ωB97X-D3(BJ) gives gaseous BrO2⁺ (singlet, cation of: bromine dioxide) a Hirshfeld charge on the Br atom of 0.99 e and a Hirshfeld charge on each O atom of 0.01 e.